DFT results

gaseous CoCp(chd), name: (1,3-cyclohexadiene)(cyclopentadienyl)cobalt | ωB97M-V//ωB97X-D3(BJ) | cation energy change on optimisation from the neutral molecule's geometry -0.45 eV
Si–O bond-breaking reaction of the OH⁻ anion with the titanium silicate cluster SiF3-OTi(OH)3 in water, 1 M etchant, 3 more waters treated explicitly, associative channel, distinct from the lowest-lying path found | ωB97M-V/C-PCM//B3LYP-D4 (remark: this method missed its lab check; the metal has fewer neighbors than in many solids, so may react far more easily than its film; the metal may hold too few waters; forms with a further bridge, which can be much lower, were left out) | overall free-energy barrier ΔG‡ (25 °C, largest climb from the reactants or any earlier minimum) 59.7 kJ mol⁻¹
gas-phase dissociative electron attachment e⁻ + IrCp(vtms) → Ir(vtms)⁻ + Cp, vtms: vinyltrimethylsilane | r²SCAN-D4//ωB97X-D3(BJ) (remark: not checked against measurements) | 0 K thermochemical threshold energy 3.18 eV
Mo_Si defect 0.7 Å beneath the Si/Ti-terminated (210) surface of TiSi, axes b < c < a | RPBE on rescaled rev-vdW-DF2 geometries (remark: the same calculation in rev-vdW-DF2 missed its lab check on pure metals) | formation energy of substitutional Mo on the Si site (referenced to the elemental solids) 2.47 eV | energy of the impurity at this site relative to the same kind of site 5.0 Å deep (negative means more stable here) -0.25 eV
conversion of adsorbed CHCCCHCCHO and adsorbed oxygen into adsorbed CHCCCHCCO and adsorbed OH on Ir(100) | harmonic transition-state theory on rev-vdW-DF2 (remark: this method missed its lab check on barriers; close to its periodic image, so may depend on the cell's size) | log10 of the forward reaction rate per site in s⁻¹ at unit coverages and 200 °C -1.6 | log10 of the forward reaction rate per site in s⁻¹ at unit coverages and 300 °C 1.1 | log10 of the forward reaction rate per site in s⁻¹ at unit coverages and 400 °C 3.1 | log10 of the reverse rate coefficient in s⁻¹ per surface site at 300 °C, for unit coverages of the reacting species -0.8
excess Ag atom in non-crystalline HfO2, averaged over cells with only the lowest-energy site of each counted | r²SCAN+rVV10 on r²SCAN geometries (remark: not checked against measurements; a learned potential made the glass; charge or spin leaves the guest in some cells) | trap level Et − Ev (2+/+) 0.21 eV
MgZnSe2 (#115), tungsten dopant on a zinc site, alloy with an ordered atomic arrangement | DD-RSH-CAM | full width at half maximum of the emission band at 300 K for electron capture at charge +2 0.40 eV
α-cristobalite SiO2(101) surface with 4.9 single silanol groups per nm², band of the bend of OH bonded to Hf and Si (one mode per cell) at the reacting site after the step O-HfCl3* + H2 → O-HfHCl2* + HCl (earlier: HfCl4 binds at O-H and loses Cl as HCl), 1.6 nm² supercell | HSE06-D3(BJ) (remark: not checked against measurements; the product may have lower forms) | surface-normal component of the infrared intensity per cell 180 km/mol
gas-phase dissociative electron attachment e⁻ + BMe2(dmae) → BMe2⁻ + dmae, dmae: 2-dimethylaminoethoxo | PBE0-D3(BJ)//ωB97X-D3(BJ) (remark: not checked against measurements) | 0 K thermochemical threshold energy 5.71 eV
single Mg adatom on clean ZrN(100) | transition-state theory on RPBE with r²SCAN+rVV10's prefactor (remark: the same calculation in r2SCAN+rVV10 missed its lab check on barriers; the program warned about an electronic state) | per-path rate constant for hopping in the lowest-barrier direction at 25 °C 2e+07 s⁻¹ | per-path rate constant for hopping in the lowest-barrier direction at 100 °C 2.7e+08 s⁻¹ | per-path rate constant for hopping in the lowest-barrier direction at 250 °C 5.2e+09 s⁻¹ | per-path rate constant for hopping in the lowest-barrier direction at 400 °C 2.7e+10 s⁻¹
amorphous oxide with a metal composition of In:Ga:Zn = 2:1:3, Zn atom (bonded to 4 O; 3.93 Å from the defect) at two interstitial H from a split H2 (charge 0; as one H on metal and a hydroxyl; the metals nearest to either H are Zn at 1.7 Å, Zn at 1.8 Å, Zn at 2.2 Å, In at 2.6 Å and In at 2.8 Å) | r²SCAN (remark: such values missed their lab check; a learned potential made the glass) | ⁶⁷Zn quadrupole coupling C_Q (eQV_zz/h) 23.2 MHz | ηQ 0.73
parallel bilayer of GaSe-type AlS on PtS2 midway between AbC AbbA and AbC BccB stacking, stacking written from the bottom layer up, anion sites capitalized, lattice mismatch fully accommodated by strain | r²SCAN+rVV10 (remark: not checked against measurements) | energy relative to AbC AbbA stacking 14.10 meV per unit cell | perpendicular distance between facing atomic planes of neighbouring layers 3.249 Å | potential step (top vacuum minus bottom vacuum) 149.9 mV
SiO2/4H-SiC(11-20) system with nitrogen incorporation, Si atom (bonded to 4 O at 1.60 to 1.64 Å; 5.2 Å from the defect's centre; 3.5 Å into the amorphous SiO2 from the interface) at interstitial H (charge +1; at the interface) in a stack | HSE06 ΔSCF (remark: atoms' shifts narrowly missed their lab check; one small model of the interface; the frozen core made Si's shifts 12% too large in test molecules) | Si 2p core-level shift relative to the same atom in the defect-free structure 0.35 eV
the reaction RhH(CO)4* + O* → RhH(CO)3* + CO2* on Rh(111) precovered with 10.2 O per nm², 1.57 nm² cell | RPBE//rev-vdW-DF2 (remark: the barrier may be too high, as the path starts above the reactants' lowest state; the clean surface's cell may differ in width; the clean surface's value is doubtful) | coverage-induced shift of the transition-state energy from its clean-surface value, both relative to the gas phase 3.69 eV
Si(111) with one F on each top Si atom, etch step (*Si)2SiF2 + Br(g) → (*Si)SiBrF2 + *Si• (Br• breaking the Si-Si back bond; once the site has reacted with 1 F2), surface unit cell of 1.15 nm² | RPBE//r²SCAN+rVV10 (remark: not checked against measurements; an adsorbed atom starts beneath the surface; the path was followed in a higher electronic state; without the halogen atom's spin-orbit coupling) | reaction energy relative to the separated reactants -1.29 eV
amorphous gallium zinc oxide with an atomic Ga:Zn ratio of 1:5, O atom (bonded to 4 Zn; 2.88 Å from the defect) at an O vacancy (charge +2; the missing O was bonded to 1 Ga and 3 Zn; nearest metals Zn at 2.3 Å, Zn at 2.4 Å, Zn at 2.5 Å, Ga at 3.1 Å and Zn at 3.4 Å) | r²SCAN (remark: such values missed their lab check; a learned potential made the glass; includes a lasting rearrangement of the glass) | nuclear quadrupole coupling constant C_Q of ¹⁷O -0.84 MHz | ηQ 0.30
interphase-boundary diffusion of O along coincidence-matched Mo(110)/N-terminated TiN(111), coincidence-site match of 14:13 surface cells, θ = 0.8°, TiN strain 0.2%, -2.7% | PBEsol (remark: the same calculation in r2SCAN missed its lab check; an idealized interface) | substitutional O energy relative to the most stable O site there 0.62 eV | relative energy of interstitial O, referenced to the most stable O state there 0.00 eV
ferroelectric o-phase (Pca21) HfO2 (111) layer between two grounded Ru (0001) contacts, 6 cation planes thick, hcp Ru strained to fit the film, abrupt single-domain model, polarization counted from cubic fluorite, with 1/2 O added and 1/2 H added for each outermost cation at its top interface, polarized toward the top interface, at the interface that the polarization points away from | r²SCAN+rVV10 (remark: not checked against measurements) | number of contacts per unit area between film O and electrode Ru atoms 11.1 per nm² | shortest contact distance between film O and electrode Ru atoms 1.98 Å | mean contact distance between the film's oxygen and the electrode's ruthenium atoms 2.20 Å | number of contacts per unit area between film Hf and electrode Ru atoms 33.4 per nm² | shortest contact distance between film Hf and electrode Ru atoms 2.98 Å | mean contact distance between the film's hafnium and the electrode's ruthenium atoms 3.44 Å
wurtzite ZnO (P63mc), Ga on Zn's site next to a vacancy of Zn, net spin 2 μB at charge +1 and 1 μB at charge 0 | r²SCAN (remark: less sure for a partly filled level; one charge would lose its carrier to a band) | total mass-weighted distortion ΔQ (+1/0) 0.55 amu^½ Å | maximum atomic displacement between charge states +1 and 0 0.02 Å
zinc-blende GaAs (F-43m), Nb on Ga's site, charge +1, 1 unpaired electron, no free-carrier scattering, 1e20 defects/cm³ | HSE06 (partly with r²SCAN force constants) + T-matrix and Boltzmann transport (remark: the same calculation in r2SCAN missed its lab check on dopants that give free carriers; the defect's scattering is probably a little low; leaves out scattering by the defect's spin or reorientation; from a small supercell, whose images affect the defect strongly) | lattice thermal conductivity κL at 200 K 38.0 W/mK | lattice thermal conductivity κL at 400 K 21.7 W/mK | lattice thermal conductivity κL at 600 K 15.2 W/mK
clean (001) face of TiSi2 in the C54 structure, O atom (bonded to C; one of 2 alike) of intact adsorbed dicobalt hexacarbonyl tert-butylacetylene, surface coverage 0.64 nm⁻² | RPBE ΔSCF on r²SCAN+rVV10 geometries (remark: its lab check passed, but had no case like this; the thin slab distorts; the surface is metastable, as it has a lower form; partly dissociated, with a bond stretched by over 18%; a charge-transfer final state, so the main line may lie higher) | BE(O 1s) relative to the Fermi edge with single-line experimental calibration 532.73 eV
NbC (#225), zinc diffusion by exchange with a vacancy, substitutional on the C site, paired with V_C | optB86b-vdW on r²SCAN geometries (remark: the same calculation in r2SCAN missed its lab check) | extrinsic diffusion activation energy (fixed vacancy concentration) 2.77 eV
c-BN, hydrogen interstitial next to the hydrogen interstitial, 0 charge state, C_3v configuration | HSE06 at r²SCAN's lattice | H–N bond length at the defect 0.983 Å | d(H···N) to the nearest acceptor N facing the defect H closest to N 2.037 Å | shortest H–B bond length at the defect 1.091 Å
cubic In2O3, gold dopant on an indium site, charge +1, spin 1/2, on the In site with 6 O at a mean 2.18 Å, about Ci symmetry, nucleus: In with 6 O at 2.13 to 2.23 Å, 3.87 Å from the atom with the most spin, mean of 2 alike | HSE06 (remark: this charge is never the stable one; the sign means little, as η is near 1) | quadrupolar coupling constant CQ of ¹¹⁵In -108 MHz | quadrupolar asymmetry parameter ηQ 0.94